First-principles data

* Zr2PtH2 (space group I4/mmm): PBEsol heat of formation -0.76 eV atom⁻¹